## Nb<sub>2</sub>PbCaO<sub>6</sub> (P4/mmm, tetragonal)
MACE-MPA-0 (machine-learned potential) results
formation energy: -2.46 eV/atom

## WZ GaAs
MACE-MPA-0 (machine-learned potential) results
formation energy: -0.35 eV/atom
experiment: GaAs (F-43m): formation enthalpy = -17.7 kcal/mol (298 K)

## GaInP<sub>2</sub> (R-3m, rhombohedral)
r2SCAN+SOC results
remark: doubtful: it includes the strain energy of another functional's geometry
formation energy: -0.05 eV/atom

## ZnBa<sub>3</sub>P<sub>2</sub>O (P4/mmm, tetragonal)
DFT (PBE) results
formation energy: -1.24 eV/atom

## VMn4CdO8 (C2)
PBE+U results
formation energy: -2.04 eV/atom

## Pt<sub>2</sub>Co<sub>3</sub>Si<sub>10</sub> (C2/m, monoclinic)
DFT (PBE) results
remark: doubtful: it includes the strain energy of another functional's geometry
formation energy: -0.46 eV/atom

## Bi<sub>2</sub>PtIn<sub>2</sub> (C2/c, monoclinic)
PET-OMat-S (machine-learned potential) results
formation energy: -0.19 eV/atom

## Mn<sub>2</sub>V<sub>4</sub>O<sub>9</sub>F<sub>3</sub> (Amm2, orthorhombic)
PBE+U results
formation energy: -2.52 eV/atom

## Al<sub>2</sub>YLuO<sub>6</sub> (R32, rhombohedral)
MACE-MPA-0 (machine-learned potential) results
formation energy: -3.45 eV/atom

## Sn<sub>3</sub>CO<sub>8</sub> (P3m1, trigonal)
MACE-MPA-0 (machine-learned potential) results
formation energy: -1.12 eV/atom

## Nb<sub>2</sub>BiCsO<sub>7</sub> (P4/mmm, tetragonal)
DFT (PBE) results
formation energy: -2.26 eV/atom

## SnV2CGe2 (I-4m2)
PET-OMAD-S (machine-learned potential) results
remark: doubtful: it relaxed to a cell whose proportions differ from the given one's by over 8%
formation energy: 0.28 eV/atom

## SnC<sub>3</sub>O<sub>8</sub> (Cmmm, orthorhombic)
DFT (PBEsol) results
formation energy: 0.11 eV/atom

## MoAs2 (C2/m), started as C2
PET-OMat-S (machine-learned potential) results
formation energy: -0.24 eV/atom

## K<sub>3</sub>NaS<sub>2</sub> (Fd-3m, cubic)
MACE-MPA-0 (machine-learned potential) results
formation energy: -0.86 eV/atom

## Cu<sub>5</sub>In<sub>3</sub>O<sub>4</sub> (Pm, monoclinic)
DFT (PBE) results
formation energy: -0.43 eV/atom

## WRb<sub>2</sub>Br<sub>6</sub> (Fm-3m, cubic)
PET-OMat-S (machine-learned potential) results
formation energy: -1.21 eV/atom
experiment: formation enthalpy = -1106 kJ/mol (single crystal, 298 K)

## HfNbTe<sub>4</sub> (P-6m2, hexagonal)
PET-OMat-S (machine-learned potential) results
remark: doubtful: it includes the strain energy of another functional's geometry
formation energy: -0.55 eV/atom

## FeMnLa<sub>2</sub>O<sub>6</sub> (Fm-3m, cubic)
DFT (PBE) results
formation energy: -2.45 eV/atom

## LuLaO<sub>3</sub> (P3m1, trigonal)
r2SCAN meta-GGA results
remark: doubtful: it includes the strain energy of another functional's geometry
formation energy: -3.68 eV/atom

## Ti<sub>5</sub>HfC<sub>3</sub>N<sub>3</sub> (Cm, monoclinic)
PET-OMAD-S (machine-learned potential) results
formation energy: -1.48 eV/atom

## MoWS<sub>2</sub>Se<sub>2</sub>, atomically thin sheet
DFT (PBE) results
formation energy: -0.74 eV/atom

## GeZrN2 (P-6m2)
PET-OMat-S (machine-learned potential) results
formation energy: -0.40 eV/atom

## Sr2NbPbO6 (P4/mmm)
DFT-LDA results
remark: doubtful: it includes the strain energy of another functional's geometry
formation energy: -2.60 eV/atom